Relaxed structures from a DFT study of As on Ga's site at the Ga core of the 30° Shockley partial in GaP (F-43m)

They can include metastable forms and reference structures, such as a clean host or a free molecule. Learned potentials proposed many of the starting structures, and made any amorphous part.

Carriers that the clean core traps (288 Ga and 288 P atoms, charge -2), relaxed in r2SCAN:
576
Lattice="20.6184 -18.908 0.9328 19.5518 18.908 -0.8187 0 0 15.4207" pbc="T T T"
P 12.017 9.045 -0.342
Ga 27.627 9.861 -0.277
P 16.532 5.894 -0.174
Ga 25.443 6.686 -0.196
P 18.743 9.035 -0.154
P 25.417 9.043 -0.199
Ga 14.26 9.824 -0.222
P 14.286 12.19 -0.195
P 21.071 2.744 -0.066
Ga 16.583 3.532 -0.111
Ga 23.286 3.535 -0.091
P 23.226 5.894 -0.143
Ga 18.762 6.675 -0.142
Ga 20.971 9.823 -0.148
P 20.979 12.182 -0.114
Ga 16.529 12.97 -0.122
Ga 23.205 12.977 -0.143
P 23.241 15.334 -0.068
Ga 14.517 0.383 0.034
Ga 21.177 0.385 0.045
P 16.59 15.331 -0.037
Ga 18.834 16.131 -0.01
P 12.334 -0.41 0.105
Ga 25.826 -2.747 0.23
Ga 12.433 -2.763 0.252
P 28.169 -6.675 0.39
Ga 10.291 -5.925 0.419
P 10.258 -3.596 0.407
P 30.424 -3.45 0.39
Ga 30.407 -5.838 0.482
P 8.072 -6.708 0.571
Ga 5.911 -2.758 0.7
Ga 32.692 -2.702 0.829
P 6.02 -0.399 0.878
Ga 3.847 0.395 0.912
P 39.624 -0.409 1.079
Ga 37.43 0.395 1.13
P 32.864 -0.356 1.232
P 4.075 2.76 1.164
Ga 6.355 3.511 1.245
P 6.394 5.888 1.333
Ga 33.164 3.605 1.443
P 33.202 5.953 1.476
Ga 8.647 6.65 1.501
P 10.975 2.689 1.641
P 30.952 2.888 1.609
Ga 28.76 6.744 1.609
P 28.743 9.088 1.628
Ga 10.894 9.856 1.561
Ga 13.192 3.517 1.736
P 13.16 5.888 1.661
P 26.561 5.908 1.723
Ga 15.395 6.674 1.739
P 15.387 9.039 1.719
Ga 24.303 9.822 1.738
P 9.079 -0.541 1.799
P 17.719 2.746 1.838
P 24.406 2.749 1.839
Ga 19.941 3.528 1.849
Ga 26.615 3.546 1.776
P 19.884 5.888 1.793
Ga 22.107 6.674 1.784
P 22.082 9.032 1.776
Ga 17.622 9.822 1.771
P 17.641 12.184 1.806
P 24.299 12.175 1.771
Ga 19.875 12.974 1.824
P 28.885 -0.391 1.882
Ga 24.533 0.39 1.936
P 19.928 15.335 1.907
Ga 22.163 16.138 1.885
P 15.616 -0.396 2.003
P 22.324 -0.404 1.971
Ga 11.163 0.337 2.023
Ga 17.83 0.388 1.975
P 18.009 -16.143 2.125
Ga 20.237 -15.348 2.097
P 20.233 -3.545 2.103
Ga 15.749 -2.753 2.117
Ga 22.455 -2.762 2.108
P 20.299 -12.985 2.17
Ga 15.865 -12.18 2.221
Ga 22.534 -12.202 2.184
P 15.869 -9.824 2.24
P 22.553 -9.838 2.207
Ga 18.09 -9.043 2.202
P 18.067 -6.685 2.181
P 24.78 -6.695 2.222
Ga 13.598 -5.896 2.246
Ga 20.29 -5.903 2.17
P 13.543 -3.542 2.192
P 26.973 -3.538 2.199
Ga 29.204 -2.71 2.24
Ga 30.937 0.63 2.241
Ga 24.791 -9.06 2.252
Ga 27.016 -5.901 2.291
P 29.282 -9.87 2.395
Ga 11.41 -9.034 2.352
P 11.383 -6.68 2.359
P 31.533 -6.668 2.445
Ga 9.162 -2.759 2.355
Ga 6.962 -5.937 2.521
P 6.975 -3.601 2.59
Ga 33.785 -5.912 2.655
P 33.837 -3.549 2.738
Ga 36.104 -2.779 2.831
Ga 7.255 0.369 2.836
P 2.76 -0.401 2.854
Ga 0.558 0.397 2.917
P 36.33 -0.42 3.037
Ga 34.14 0.361 3.131
P 7.48 2.723 3.197
P 34.248 2.752 3.326
Ga 32.095 6.736 3.416
Ga 9.762 3.438 3.486
Ga 29.886 3.702 3.547
P 9.773 5.836 3.468
P 29.858 6.025 3.537
P 12.015 9.043 3.515
Ga 12.009 6.659 3.563
Ga 14.257 9.826 3.634
Ga 27.634 9.845 3.579
P 14.348 2.736 3.701
P 27.727 2.76 3.696
Ga 16.578 3.525 3.747
P 16.527 5.888 3.682
P 23.23 5.892 3.709
Ga 18.758 6.671 3.713
Ga 25.447 6.688 3.657
P 18.741 9.033 3.701
P 25.418 9.043 3.655
Ga 20.97 9.821 3.707
P 14.279 12.195 3.662
P 20.98 12.181 3.742
Ga 16.523 12.972 3.736
Ga 23.207 12.975 3.715
Ga 27.801 0.377 3.824
P 21.074 2.744 3.784
Ga 23.287 3.533 3.761
P 16.578 15.333 3.827
P 23.249 15.335 3.794
Ga 18.822 16.132 3.847
P 18.993 -0.401 3.895
P 25.606 -0.405 3.901
Ga 14.47 0.379 3.928
Ga 21.2 0.386 3.884
P 21.339 -16.141 4.017
Ga 23.586 -15.352 4.028
P 16.893 -3.546 4.039
Ga 19.104 -2.759 4.017
P 12.25 -0.415 4.027
Ga 16.904 -15.35 4.068
P 16.964 -12.985 4.132
P 23.647 -12.986 4.113
Ga 19.188 -12.198 4.103
P 19.203 -9.835 4.126
Ga 21.431 -9.052 4.129
P 21.414 -6.691 4.106
Ga 16.947 -5.902 4.106
Ga 23.645 -5.912 4.134
P 23.589 -3.552 4.058
Ga 12.426 -2.764 4.13
Ga 25.817 -2.756 4.092
Ga 25.895 -12.212 4.18
P 12.54 -9.829 4.247
P 25.919 -9.839 4.195
Ga 14.756 -9.042 4.175
P 14.732 -6.69 4.156
P 28.172 -6.67 4.245
P 30.438 -3.446 4.24
Ga 28.163 -9.052 4.296
Ga 10.268 -5.893 4.309
Ga 30.412 -5.835 4.335
P 10.22 -3.529 4.324
P 8.066 -6.717 4.431
Ga 5.929 -2.784 4.558
Ga 32.728 -2.734 4.671
P 6.108 -0.419 4.744
Ga 31.003 0.627 4.722
Ga 3.903 0.395 4.793
P 39.588 -0.406 4.935
Ga 37.386 0.397 5.004
P 4.081 2.763 5.024
P 33.049 -0.412 5.076
Ga 6.345 3.537 5.102
P 6.391 5.904 5.19
Ga 33.184 3.61 5.272
P 33.209 5.956 5.321
P 30.986 2.873 5.425
Ga 8.645 6.657 5.358
Ga 10.893 9.858 5.416
P 10.937 2.664 5.509
P 13.148 5.87 5.519
Ga 28.755 6.742 5.49
P 28.744 9.082 5.495
Ga 13.184 3.494 5.596
Ga 26.606 3.547 5.612
P 19.887 5.889 5.646
P 26.556 5.907 5.579
Ga 15.388 6.663 5.594
Ga 22.11 6.673 5.637
P 15.381 9.03 5.572
P 22.08 9.03 5.631
Ga 17.619 9.815 5.625
Ga 24.302 9.815 5.595
P 24.293 12.167 5.632
P 29.061 -0.341 5.728
P 17.731 2.746 5.689
P 24.399 2.748 5.694
Ga 19.95 3.53 5.702
P 17.638 12.177 5.659
Ga 19.871 12.969 5.678
Ga 22.151 16.136 5.739
P 15.685 -0.408 5.821
P 22.304 -0.407 5.834
Ga 17.88 0.389 5.807
Ga 24.503 0.388 5.813
P 19.92 15.33 5.757
P 17.999 -16.142 5.983
Ga 20.23 -15.347 5.954
P 20.295 -12.984 6.025
Ga 22.531 -12.198 6.04
P 18.068 -6.687 6.036
Ga 20.289 -5.905 6.025
P 13.58 -3.571 6.027
P 20.232 -3.547 5.958
Ga 15.779 -2.765 5.962
Ga 22.452 -2.764 5.964
Ga 11.169 0.343 6.02
Ga 15.87 -12.178 6.072
P 15.871 -9.825 6.093
P 22.553 -9.833 6.062
Ga 24.792 -9.054 6.111
Ga 18.091 -9.044 6.056
P 24.786 -6.687 6.078
Ga 13.619 -5.925 6.092
Ga 27.025 -5.888 6.145
P 26.994 -3.52 6.051
Ga 29.232 -2.678 6.088
Ga 11.424 -9.08 6.188
P 11.414 -6.741 6.178
P 29.281 -9.866 6.251
P 31.529 -6.666 6.302
Ga 6.958 -5.962 6.384
Ga 9.167 -2.888 6.366
Ga 33.78 -5.91 6.519
P 6.952 -3.621 6.473
P 33.823 -3.545 6.615
Ga 36.085 -2.766 6.695
P 2.739 -0.402 6.688
Ga 0.546 0.401 6.747
Ga 7.069 0.387 6.761
P 36.259 -0.401 6.922
Ga 34.052 0.423 7.046
P 7.458 2.727 7.049
P 9.161 -0.605 7.082
P 34.232 2.788 7.191
P 9.766 5.838 7.325
Ga 32.095 6.715 7.271
Ga 9.758 3.445 7.362
Ga 29.891 3.593 7.383
P 29.874 5.949 7.384
Ga 12.007 6.658 7.42
P 12.013 9.041 7.369
Ga 27.626 9.838 7.437
P 27.707 2.773 7.542
P 16.534 5.894 7.536
Ga 25.442 6.678 7.515
P 25.414 9.033 7.512
Ga 14.257 9.82 7.489
P 14.282 12.187 7.514
Ga 27.875 0.421 7.62
P 14.374 2.736 7.552
P 21.075 2.743 7.641
Ga 16.596 3.534 7.598
Ga 23.288 3.533 7.618
P 23.225 5.89 7.566
Ga 18.764 6.674 7.568
P 18.741 9.034 7.556
Ga 20.969 9.819 7.563
P 20.972 12.177 7.599
Ga 16.525 12.968 7.587
Ga 23.196 12.966 7.574
P 25.662 -0.394 7.729
Ga 14.626 0.387 7.748
Ga 21.193 0.384 7.748
P 16.582 15.329 7.671
P 23.216 15.322 7.652
Ga 18.823 16.131 7.699
P 12.472 -0.449 7.827
P 18.989 -0.402 7.759
P 21.336 -16.139 7.871
Ga 16.902 -15.343 7.929
Ga 23.582 -15.349 7.888
P 16.898 -3.55 7.898
P 23.595 -3.545 7.912
Ga 19.108 -2.76 7.874
Ga 25.825 -2.748 7.94
P 16.961 -12.98 7.99
P 23.644 -12.985 7.968
Ga 19.186 -12.195 7.96
Ga 25.893 -12.216 8.045
P 19.202 -9.832 7.982
Ga 14.754 -9.054 8.032
Ga 21.431 -9.05 7.986
P 14.735 -6.701 8.016
P 21.416 -6.688 7.962
Ga 16.949 -5.907 7.963
Ga 23.648 -5.907 7.989
Ga 12.494 -2.816 7.971
P 12.538 -9.846 8.106
P 25.917 -9.843 8.054
P 28.167 -6.672 8.102
Ga 10.324 -6.059 8.147
P 30.424 -3.449 8.1
Ga 28.16 -9.053 8.154
Ga 30.407 -5.837 8.193
P 10.348 -3.75 8.156
P 8.074 -6.734 8.287
Ga 5.877 -2.782 8.425
Ga 32.692 -2.701 8.539
P 5.924 -0.416 8.625
Ga 3.771 0.409 8.67
P 39.605 -0.408 8.775
Ga 37.415 0.398 8.831
P 32.865 -0.354 8.94
P 4.061 2.765 8.887
Ga 6.345 3.51 8.982
P 6.389 5.885 9.054
Ga 33.164 3.604 9.154
P 33.201 5.952 9.188
Ga 8.643 6.651 9.221
P 10.989 2.684 9.345
P 30.951 2.888 9.32
Ga 28.759 6.731 9.321
P 28.747 9.073 9.341
Ga 10.892 9.855 9.272
P 9.225 -0.618 9.367
Ga 13.213 3.518 9.446
P 13.163 5.886 9.37
P 26.56 5.902 9.435
Ga 15.398 6.673 9.449
P 15.385 9.038 9.429
Ga 24.306 9.821 9.449
P 17.733 2.748 9.546
Ga 26.614 3.542 9.487
P 19.889 5.891 9.502
Ga 22.111 6.676 9.494
P 22.083 9.033 9.486
Ga 17.621 9.819 9.482
P 17.634 12.181 9.517
P 24.302 12.174 9.482
Ga 19.866 12.969 9.536
P 28.884 -0.391 9.593
Ga 24.533 0.388 9.648
P 24.405 2.747 9.55
Ga 19.951 3.533 9.557
P 19.907 15.329 9.617
Ga 22.135 16.132 9.603
P 15.697 -0.406 9.705
P 22.324 -0.404 9.685
Ga 11.325 0.35 9.7
Ga 17.888 0.391 9.682
P 18.003 -16.141 9.836
Ga 20.23 -15.344 9.81
P 20.235 -3.544 9.816
Ga 15.791 -2.764 9.824
Ga 22.457 -2.761 9.82
P 20.294 -12.982 9.88
Ga 15.865 -12.181 9.933
Ga 22.529 -12.199 9.897
P 22.55 -9.835 9.919
Ga 18.089 -9.044 9.914
P 18.069 -6.686 9.895
P 24.778 -6.693 9.936
Ga 20.291 -5.903 9.882
P 13.597 -3.577 9.902
P 26.971 -3.537 9.91
P 15.869 -9.826 9.954
Ga 24.788 -9.059 9.969
Ga 13.625 -5.931 9.954
Ga 27.014 -5.9 10.003
Ga 9.217 -2.906 10.034
Ga 29.203 -2.71 9.951
Ga 30.937 0.63 9.953
P 29.279 -9.87 10.107
Ga 11.433 -9.101 10.062
P 11.431 -6.769 10.069
P 31.531 -6.669 10.155
Ga 6.969 -5.943 10.235
P 6.982 -3.598 10.301
Ga 33.783 -5.913 10.365
P 33.834 -3.549 10.448
Ga 36.1 -2.778 10.542
Ga 7.238 0.321 10.51
P 2.677 -0.408 10.571
Ga 0.5 0.403 10.626
P 36.326 -0.419 10.746
Ga 34.138 0.362 10.842
P 7.517 2.677 10.893
P 34.244 2.753 11.04
Ga 32.098 6.728 11.138
Ga 9.796 3.427 11.216
P 9.778 5.827 11.174
P 12.015 9.042 11.224
Ga 29.885 3.7 11.26
P 29.858 6.023 11.251
Ga 12.012 6.659 11.274
Ga 14.257 9.826 11.345
Ga 27.635 9.843 11.288
P 14.369 2.742 11.409
P 27.726 2.759 11.409
P 16.534 5.893 11.391
P 23.23 5.893 11.421
Ga 18.764 6.675 11.423
Ga 25.447 6.687 11.368
P 18.743 9.035 11.411
P 25.419 9.041 11.366
Ga 20.971 9.822 11.418
P 14.277 12.195 11.372
Ga 16.52 12.971 11.448
Ga 23.204 12.975 11.425
Ga 27.799 0.376 11.537
P 21.075 2.745 11.497
Ga 16.592 3.532 11.454
Ga 23.288 3.533 11.472
P 20.979 12.18 11.451
P 16.572 15.332 11.538
P 23.242 15.33 11.494
P 19 -0.399 11.623
P 25.604 -0.404 11.615
Ga 14.546 0.384 11.598
Ga 21.205 0.387 11.603
Ga 18.813 16.131 11.561
P 21.326 -16.138 11.73
Ga 19.111 -2.757 11.734
P 12.363 -0.424 11.671
Ga 16.901 -15.348 11.781
Ga 23.575 -15.348 11.753
P 16.961 -12.983 11.846
P 23.642 -12.984 11.826
Ga 19.185 -12.196 11.817
P 19.2 -9.833 11.84
Ga 21.428 -9.051 11.842
P 21.411 -6.689 11.82
Ga 16.951 -5.903 11.823
Ga 23.643 -5.91 11.847
P 23.587 -3.55 11.772
P 16.901 -3.546 11.763
Ga 12.459 -2.783 11.811
Ga 25.816 -2.756 11.804
Ga 25.894 -12.223 11.905
P 25.919 -9.847 11.909
Ga 14.758 -9.045 11.893
P 14.738 -6.693 11.881
P 12.546 -9.84 11.98
Ga 28.161 -9.054 12.01
P 28.171 -6.672 11.956
Ga 10.304 -5.962 11.983
Ga 30.411 -5.836 12.046
P 10.286 -3.627 11.975
P 30.438 -3.446 11.951
P 8.078 -6.721 12.138
Ga 5.912 -2.756 12.267
Ga 32.728 -2.734 12.382
P 6.027 -0.403 12.425
Ga 31.004 0.627 12.435
Ga 3.848 0.389 12.476
P 39.568 -0.407 12.656
Ga 37.373 0.396 12.72
P 4.08 2.753 12.731
P 33.052 -0.413 12.788
Ga 6.371 3.473 12.824
P 6.401 5.863 12.898
Ga 33.184 3.611 12.99
P 33.208 5.958 13.045
P 30.986 2.872 13.138
Ga 8.648 6.644 13.068
Ga 10.893 9.855 13.126
P 9.076 -0.556 13.213
P 10.982 2.679 13.209
P 13.162 5.885 13.226
Ga 28.755 6.748 13.202
P 28.744 9.089 13.207
Ga 13.199 3.514 13.303
Ga 26.606 3.549 13.324
P 26.557 5.91 13.291
Ga 15.396 6.673 13.303
Ga 22.111 6.676 13.348
P 15.387 9.038 13.282
P 22.084 9.034 13.341
Ga 17.623 9.819 13.336
Ga 24.305 9.824 13.304
P 24.303 12.177 13.336
P 29.061 -0.341 13.439
P 17.728 2.749 13.403
P 24.399 2.749 13.407
Ga 19.948 3.531 13.414
P 19.888 5.891 13.358
P 17.641 12.18 13.369
Ga 19.873 12.971 13.388
Ga 22.156 16.136 13.445
P 15.662 -0.399 13.549
Ga 17.863 0.391 13.53
Ga 24.501 0.389 13.528
P 19.924 15.331 13.465
P 22.301 -0.405 13.555
Ga 11.162 0.319 13.574
P 17.994 -16.142 13.695
Ga 20.224 -15.346 13.668
P 20.293 -12.982 13.737
Ga 20.287 -5.903 13.741
P 20.229 -3.545 13.677
Ga 15.767 -2.756 13.677
Ga 22.45 -2.762 13.679
Ga 15.869 -12.176 13.788
Ga 22.528 -12.197 13.753
P 15.869 -9.821 13.814
P 22.552 -9.832 13.773
Ga 24.792 -9.054 13.822
Ga 18.089 -9.041 13.772
P 18.065 -6.684 13.755
P 24.786 -6.687 13.789
Ga 13.611 -5.906 13.807
P 13.567 -3.552 13.75
P 26.994 -3.52 13.762
Ga 29.232 -2.678 13.799
Ga 11.421 -9.061 13.913
P 11.407 -6.719 13.908
Ga 27.025 -5.889 13.856
Ga 9.173 -2.759 13.907
P 29.281 -9.875 13.96
P 31.529 -6.669 14.012
Ga 6.966 -5.929 14.086
Ga 33.78 -5.911 14.23
P 6.978 -3.592 14.157
P 33.823 -3.546 14.327
Ga 36.086 -2.767 14.409
P 2.729 -0.404 14.395
Ga 7.303 0.315 14.431
Ga 0.544 0.4 14.462
P 36.261 -0.403 14.644
Ga 34.054 0.42 14.762
P 7.507 2.69 14.771
P 34.234 2.785 14.905
P 9.778 5.836 15.03
Ga 32.09 6.733 14.99
Ga 9.78 3.438 15.063
Ga 29.892 3.598 15.094
P 29.874 5.956 15.096
Ga 12.011 6.662 15.127
Ga 27.876 0.423 15.33
P 14.361 2.743 15.265
P 27.708 2.776 15.253
P 25.664 -0.393 15.44
P 18.966 -0.399 15.483
P 21.339 -16.14 15.578
Ga 23.588 -15.352 15.593
Ga 16.902 -15.345 15.642
P 16.88 -3.54 15.618
P 23.597 -3.545 15.623
Ga 19.094 -2.757 15.59
P 16.963 -12.981 15.703
P 23.647 -12.987 15.675
Ga 19.187 -12.196 15.673
Ga 25.9 -12.226 15.744
P 19.204 -9.833 15.694
Ga 14.748 -9.038 15.748
Ga 21.432 -9.05 15.697
P 14.721 -6.683 15.736
P 21.417 -6.688 15.673
Ga 16.938 -5.898 15.679
Ga 23.648 -5.907 15.699
P 12.529 -9.822 15.833
P 25.92 -9.849 15.758
Ga 28.162 -9.057 15.861
